Q: What does hybrid DFT (HSE06) give for Pb substituting for Bi in Zr6PdBi2 (P31m) (1 in 6)?
A: The density of states N(E) averaged over approximately E<sub>F</sub> ± 0.4 eV is 0.541 states/eV per atom.

Task: estimate the DFT (PBEsol) result for a neutral vacant Ga site (site 1 of 3) in Y-Co-Ga compound Y<sub>4</sub>CoGa<sub>3</sub> (Pmm2, #25) (32-atom cell).
Answer: density of states N(E) averaged over approximately E<sub>F</sub> ± 0.4 eV 0.957 states/eV per atom

Q: What does hybrid DFT (HSE06) give for Ru-site Mn in Ru-Ir-Cu-Al compound RuIr<sub>2</sub>Cu<sub>2</sub>Al<sub>4</sub> (C2, #5) (1 in 4)?
A: The density of states N(E) averaged over approximately E<sub>F</sub> ± 0.4 eV is 0.402 states/eV per atom, the degree of spin polarisation around E<sub>F</sub> is -4.92 %, the total spin moment per cell is 4.919 μ_B and the largest local spin magnetic moment μ<sub>spin</sub> is 3.619 μ_B.

Task: estimate the DFT (PBEsol) result for a neutral Al-on-W antisite defect (next to 12 Al) in Ti-W-Al compound TiW<sub>2</sub>Al<sub>5</sub> (P4/mmm, #123) (32-atom cell).
Answer: density of states N(E) averaged over approximately E<sub>F</sub> ± 0.4 eV 0.542 states/eV per atom

Q: What does DFT (r2SCAN) give for SrLaTeSe (R3m, #160)?
A: The density of states N(E) averaged over approximately E<sub>F</sub> ± 0.4 eV is 0.476 states/eV per atom.

Q: What does hybrid DFT (HSE06) give for the Ta-W compound Ta<sub>7</sub>W<sub>5</sub> (Cmmm, #65)?
A: The density of states N(E) averaged over approximately E<sub>F</sub> ± 0.4 eV is 0.680 states/eV per atom.

Task: estimate the rVV10 result for a neutral Sn vacancy (next to 6 Se) in ZrSn2SSe5 (Cm) (27-atom cell) (remark: doubtful: the cell, or its vacuum, may be too small for this result).
Answer: density of states N(E) averaged over approximately E<sub>F</sub> ± 0.4 eV 0.312 states/eV per atom

Q: What does WC give for AuCu3-type YTl<sub>3</sub>?
A: The density of states N(E) averaged over approximately E<sub>F</sub> ± 0.4 eV is 0.474 states/eV per atom.

Task: estimate the DFT (r2SCAN) result for TaW<sub>3</sub>S<sub>7</sub>Se (Pm, #6).
Answer: density of states N(E) averaged over approximately E<sub>F</sub> ± 0.4 eV 0.247 states/eV per atom

Task: estimate the r2SCAN+rVV10 result for As-site Ga (8-fold site) in vanadium arsenide (V<sub>3</sub>As<sub>2</sub>) (P4/m, #83) (1 in 16) (remark: doubtful).
Answer: density of states N(E) averaged over approximately E<sub>F</sub> ± 0.4 eV 0.604 states/eV per atom, degree of spin polarisation around E<sub>F</sub> 9.77 %, total spin moment per cell 20.68 μ_B and largest local spin magnetic moment μ<sub>spin</sub> 1.886 μ_B

Task: estimate the DFT (r2SCAN) result for Ti-site Bi in orthorhombic lanthanum titanium trioxide (1 in 8).
Answer: density of states N(E) averaged over approximately E<sub>F</sub> ± 0.4 eV 0.498 states/eV per atom

Q: What does DFT (r2SCAN) give for a neutral N interstitial in Mo4C3Si (Pmm2) (32-atom cell)?
A: The density of states N(E) averaged over approximately E<sub>F</sub> ± 0.4 eV is 0.312 states/eV per atom.

Q: What does DFT (r2SCAN) give for the Ba-Au-Cu compound Ba<sub>2</sub>AuCu (Pmc2<sub>1</sub>, #26)?
A: The density of states N(E) averaged over approximately E<sub>F</sub> ± 0.4 eV is 0.657 states/eV per atom.

Q: What does GAM give for a neutral Ag vacancy in AgZnIn (P3m1) (27-atom cell) (remark: doubtful)?
A: The density of states N(E) averaged over approximately E<sub>F</sub> ± 0.4 eV is 0.336 states/eV per atom.

Task: estimate the DFT (PBEsol) result for O-site N (next to 2 Ti and 1 W) in tungsten titanium oxide (WTiO<sub>4</sub>) (I-4m2, #119) (12.5% N) (remark: doubtful: the cells may differ in a second way, such as a distortion that only some of them made, so their differences needn't come from the stated change).
Answer: density of states N(E) averaged over approximately E<sub>F</sub> ± 0.4 eV 0.204 states/eV per atom

Task: estimate the hybrid DFT (HSE06) result for the Au-Bi compound Au<sub>7</sub>Bi (Fm-3m, #225).
Answer: density of states N(E) averaged over approximately E<sub>F</sub> ± 0.4 eV 0.272 states/eV per atom